At the DFT-PBEsol level, Al1 Mg1 Pd2 [Fm$\bar{3}$m] shows a theoretical density of 7.48 g/cm^3 and a N(E$_{F}$) of 0.37 per eV per atom.

At the DFT-PBEsol level, B1 Pr1 Pt4 [P6/mmm] shows a theoretical density of 15.86 g/cm^3 and a N(E$_{F}$) of 0.32 per eV per atom.

At the DFT-r2SCAN level, Ge4 K3 Na1 [Cmcm] shows a theoretical density of 2.91 g/cm^3, an E$_{hull}$ (compound itself excluded from the hull) of 28 meV atom⁻¹ and a cohesive energy per atom of 2.65 eV per atom.

According to DFT-PBEsol, LaTi2O5F [P1] has a theoretical density of 4.66 g/cm^3.

According to r²SCAN+rVV10, In3Te4Cl [Cm] has a theoretical density of 5.19 g/cm^3, an E$_{hull}$ (compound itself excluded from the hull) of 17 meV atom⁻¹ and a cohesive energy per atom of 2.98 eV per atom.

At the DFT-r2SCAN level, B1 Ba1 La1 O4 [P$\bar{6}$m2] shows a theoretical density of 5.27 g/cm^3, an E$_{hull}$ (compound itself excluded from the hull) of -2 meV atom⁻¹ and a cohesive energy per atom of 6.63 eV per atom.

According to r²SCAN+rVV10, Na2LiAlF6 [C2/c] has a theoretical density of 2.80 g/cm^3 and a cohesive energy per atom of 4.72 eV per atom.

At the DFT-r2SCAN level, half-Heusler LiCdSb shows a theoretical density of 5.36 g/cm^3 and a cohesive energy per atom of 2.21 eV per atom.

According to DFT-r2SCAN, Ge2 Mg1 Pr2 [P4/mbm] has a theoretical density of 6.00 g/cm^3, an E$_{hull}$ (compound itself excluded from the hull) of -37 meV atom⁻¹ and a N(E$_{F}$) of 0.34 per eV per atom.

At the DFT-r2SCAN level, Au1 Cd1 La1 [P$\bar{6}$2m] shows a theoretical density of 9.83 g/cm^3, an E$_{hull}$ (compound itself excluded from the hull) of -29 meV atom⁻¹ and a N(E$_{F}$) of 0.81 per eV per atom.

According to r²SCAN+rVV10, Cl3 I2 Nb1 [Pmn2$_{1}$] has a theoretical density of 3.59 g/cm^3, an E$_{hull}$ (compound itself excluded from the hull) of 59 meV atom⁻¹ and a cohesive energy per atom of 3.37 eV per atom.

According to DFT-r2SCAN, Lu2BiAs [P63/mmc] has a theoretical density of 10.01 g/cm^3, an E$_{hull}$ (compound itself excluded from the hull) of 33 meV atom⁻¹, a cohesive energy per atom of 4.72 eV per atom and a N(E$_{F}$) of 0.16 per eV per atom.

At the DFT-PBEsol level, La1 Pd2 Si2 [I4/mmm] shows a theoretical density of 7.60 g/cm^3 and a N(E$_{F}$) of 0.51 per eV per atom.

At the r²SCAN+rVV10 level, Ir1 P3 Si3 [P1] shows a theoretical density of 5.28 g/cm^3, an E$_{hull}$ (compound itself excluded from the hull) of 113 meV atom⁻¹ and a cohesive energy per atom of 5.09 eV per atom.

At the DFT-r2SCAN level, ThPtIn [P-62m] shows a theoretical density of 12.88 g/cm^3, an E$_{hull}$ (compound itself excluded from the hull) of -56 meV atom⁻¹, a cohesive energy per atom of 5.76 eV per atom and a N(E$_{F}$) of 0.41 per eV per atom.

According to r²SCAN+D4, Cl1 Cu1 Se2 [P2$_{1}$/c] has a theoretical density of 4.52 g/cm^3 and an E$_{hull}$ (compound itself excluded from the hull) of -28 meV atom⁻¹.